{"compound": "NaScPb2O6", "space_group": "R3", "method": "SevenNet-l3i5+D3(BJ) (machine-learned potential)", "Hill shear modulus [GPa]": 48.06, "E_VRH [GPa]": 125.0, "C11 [GPa]": 183.6, "C12 [GPa]": 87.81, "C13 [GPa]": 66.95, "C33 [GPa]": 144.4}
{"compound": "Sc4TiAsTe2", "space_group": "No. 10", "method": "PET-OMat-S (machine-learned potential)", "remark": "not the ground state", "Hill shear modulus [GPa]": 20.68, "E_VRH [GPa]": 55.63, "Poisson's ratio (Voigt–Reuss–Hill average)": 0.345, "vL (polycrystal) [km/s]": 4.258, "transverse elastic wave velocity in the polycrystal [km/s]": 2.070, "elastic Debye temperature θD [K]": 240.1}
{"compound": "C16H22Br6F2N2Sn", "space_group": "No. 2", "method": "SevenNet-l3i5+D3(BJ) (machine-learned potential)", "Hill shear modulus [GPa]": 4.36, "E_VRH [GPa]": 11.76, "Poisson's ratio (Voigt–Reuss–Hill average)": 0.347}
{"compound": "Cs4RbAuO2Te", "space_group": "No. 123", "system": "on the lattice of Cs4RbAuO2Se", "method": "GGA-PBEsol", "Hill shear modulus [GPa]": 9.26, "E_VRH [GPa]": 24.67, "C11 [GPa]": 43.20, "C12 [GPa]": 10.64, "C13 [GPa]": 14.83}
{"compound": "CaBi2TiO6", "space_group": "No. 146", "method": "SevenNet-l3i5 (machine-learned potential)", "Hill shear modulus [GPa]": 31.04, "E_VRH [GPa]": 82.27, "C11 [GPa]": 158.7, "C12 [GPa]": 103.6, "C13 [GPa]": 37.72, "C33 [GPa]": 90.96}
{"compound": "Co6Ru", "space_group": "C2/m", "method": "MACE-MPA-0 (machine-learned potential)", "Hill shear modulus [GPa]": 105.7, "E_VRH [GPa]": 270.9, "Poisson's ratio (Voigt–Reuss–Hill average)": 0.281, "vL (polycrystal) [km/s]": 6.067, "transverse elastic wave velocity in the polycrystal [km/s]": 3.347, "elastic Debye temperature θD [K]": 493.0}
{"compound": "LaCo12", "space_group": "No. 139", "method": "PET-OMat-S (machine-learned potential)", "Hill shear modulus [GPa]": 62.47, "E_VRH [GPa]": 163.3, "C11 [GPa]": 246.1, "C12 [GPa]": 63.95, "C13 [GPa]": 101.2, "C33 [GPa]": 248.5}
{"compound": "Cr2HfVN4", "space_group": "R3m", "method": "SevenNet-l3i5 (machine-learned potential)", "Hill shear modulus [GPa]": 80.09, "E_VRH [GPa]": 221.4, "C11 [GPa]": 468.8, "C12 [GPa]": 348.3, "C13 [GPa]": 238.3, "C33 [GPa]": 338.6}
{"compound": "Sc5RhNi4", "space_group": "No. 123", "method": "SevenNet-l3i5 (machine-learned potential)", "Hill shear modulus [GPa]": 32.88, "E_VRH [GPa]": 89.96, "C11 [GPa]": 163.0, "C12 [GPa]": 89.92, "C13 [GPa]": 89.44, "C33 [GPa]": 159.6}
{"compound": "Au2ZnSiSeTe3", "space_group": "P1", "method": "PET-MAD-S 1.6 (machine-learned potential)", "Hill shear modulus [GPa]": 10.20, "E_VRH [GPa]": 26.70, "Poisson's ratio (Voigt–Reuss–Hill average)": 0.308, "vL (polycrystal) [km/s]": 2.344, "transverse elastic wave velocity in the polycrystal [km/s]": 1.234, "elastic Debye temperature θD [K]": 133.1}
{"compound": "Ni3AuSn3", "space_group": "No. 8", "method": "MACE-MPA-0 (machine-learned potential)", "Hill shear modulus [GPa]": 33.59, "E_VRH [GPa]": 90.41, "Poisson's ratio (Voigt–Reuss–Hill average)": 0.346, "vL (polycrystal) [km/s]": 3.809, "transverse elastic wave velocity in the polycrystal [km/s]": 1.849, "elastic Debye temperature θD [K]": 237.8}
{"compound": "Cs4RbKAs2", "space_group": "P-6m2", "method": "PET-MAD-S 1.6 (machine-learned potential)", "Hill shear modulus [GPa]": 5.77, "E_VRH [GPa]": 14.91, "C11 [GPa]": 19.37, "C12 [GPa]": 10.40, "C13 [GPa]": 6.11, "C33 [GPa]": 24.07}
{"compound": "In4Al2Sb3As3", "space_group": "P-4m2", "method": "PET-MAD-S 1.6 (machine-learned potential)", "Hill shear modulus [GPa]": 25.74, "E_VRH [GPa]": 66.28, "C11 [GPa]": 90.29, "C12 [GPa]": 24.43, "C13 [GPa]": 40.66, "C33 [GPa]": 76.44}
{"compound": "In3Ga4PAs6", "space_group": "No. 160", "method": "PET-OMat-S (machine-learned potential)", "Hill shear modulus [GPa]": 30.35, "E_VRH [GPa]": 76.71, "C11 [GPa]": 97.53, "C12 [GPa]": 33.59, "C13 [GPa]": 28.17, "C33 [GPa]": 112.3}
{"compound": "Hf2Ni2GaBi", "space_group": "No. 115", "system": "on the lattice of Hf2Pt2GaBi", "method": "GGA-PBEsol", "Hill shear modulus [GPa]": 50.68, "E_VRH [GPa]": 121.5, "C11 [GPa]": 136.2, "C12 [GPa]": 32.60, "C13 [GPa]": 31.84}
{"compound": "Cd6S2Se3Te", "space_group": "Pm", "method": "PET-MAD-S 1.6 (machine-learned potential)", "Hill shear modulus [GPa]": 15.00, "E_VRH [GPa]": 40.85, "Poisson's ratio (Voigt–Reuss–Hill average)": 0.362, "vL (polycrystal) [km/s]": 3.600, "transverse elastic wave velocity in the polycrystal [km/s]": 1.676, "elastic Debye temperature θD [K]": 183.8}